Simulation summary

## low-density a-InGaZnO4 model with ρ = 5.53 g·cm⁻³, O atom (bonded to 2 Ga and 1 Zn at 1.82 to 1.94 Å), melt-quench model no. 8, without defects
r²SCAN results
remark: such values missed their lab check; a learned potential made the glass
electric quadrupole coupling constant C_Q of the O-17 nucleus: 5.21 MHz
EFG asymmetry parameter η: 0.75